Simulation summary

HSE06 predicts that Pb6SSe4Te [P3m1] (-1.2% biaxial strain in the (0001) plane) has a calculated direct band gap of 0.815 eV, an E(ε) − E(0) of 1.444 meV atom⁻¹ and an avg. in-plane stress (+ = tension) of -0.933 GPa.